Computed values

r2SCAN+rVV10 run on HgZnGeSe4 [I-4] finished: formation energy = -0.43 eV per atom
r2SCAN run on ZrSiSe [P4/nmm] finished: density = 5.80 g/cm³, energy above competing phases = -87 meV/atom, cohesive energy = 5.50 eV/atom, states at Fermi level = 0.08 per eV per atom [observed: density = 5.98 g/cm³ (tetragonal, X-ray density)]
r2SCAN+rVV10 run on PdIn [P6/mmm] finished: density = 9.17 g/cm³, cohesive energy = 4.09 eV/atom, states at Fermi level = 0.383 per eV per atom
r2SCAN run on Ra3Au [P6322] finished: formation energy = -0.39 eV per atom
r2SCAN run on CaZnSi2 [Cmcm] finished: density = 3.56 g/cm³, energy above competing phases = 48 meV/atom, cohesive energy = 3.58 eV/atom, states at Fermi level = 0.23 per eV per atom
r2SCAN run on Li2PdCl6 [P-31m] finished: electronic permittivity by r2SCAN = 5.53
HSE06 run on KBiO2 [C2/c] finished: calculated least direct gap = 2.59 eV
DD-r2SCANH with spin-orbit coupling run on GaP finished: excess of the least direct gap over the band gap by DD-r2SCANH = 0.58 eV
r2SCAN with spin-orbit coupling run on CaGaSiH [P3m1] finished: band gap with spin-orbit coupling in r2SCAN = 0.46 eV
r2SCAN with independent particles and r2SCAN's gap, where absorption reaches 1 per μm run on GeSbAs [Pnma], gap: own, wavelength: 589, thickness: 500 finished: photon energy at which absorption reaches 1 per μm = 0.56 eV
r2SCAN+rVV10 run on Pb(N3)Cl [P21/m] finished: lowest optical vibration = 35 cm⁻¹, highest vibration at Γ, with the longitudinal shift = 2186 cm⁻¹, total width of the hyperbolic ranges = 179 cm⁻¹, lowest polar vibration = 65 cm⁻¹
r2SCAN run on CaSnP2Se6 [P21] finished: formation energy = -0.67 eV per atom
PBEsol, quasi-harmonic to first order run on Ca2RuH6 [Fm-3m] finished: mean linear thermal expansion at 300 K by PBEsol = 18.1 10⁻⁶/K, mean Grüneisen parameter at 300 K by PBEsol = 1.50
r2SCAN+rVV10, from the optical spectrum run on TlAg4Te4 [C2/m] finished: plasma energy of the free electrons = 4.23 eV
the Wannier-Mott model (on r2SCAN's masses and permittivity) run on K4HgAs2 [R-3m] finished: radius of the exciton by the Wannier-Mott model = 9.7 Å, binding energy of the exciton by the Wannier-Mott model = 0.161 eV
PBEsol run on ZrTiO4 [Pnc2] finished: volume = 11.2 Å³ per atom